DFT results

Formula  Space group  Method  Remark  Energy of formation [eV/atom]
In2ScAlAs4  #160  LDA  doubtful: it includes the strain energy of another functional's geometry  -0.4
Sr2AlBiO6  I4/m  GGA-PBEsol  -  -2.3
Nb6As5P  #189  WC  -  -0.8
BaAgIn2  #160  HSE  -  -0.4
Ca6Se4S  #5  MACE-MPA-0+D3(BJ) (machine-learned potential)  -  -1.9
BaMgGaSn2  #119  r²SCAN  -  -0.5
NaIF  #139  PET-MAD-S 1.6 (machine-learned potential)  -  -1.8
Ta2WGeSi5  #5  r²SCAN  -  -0.3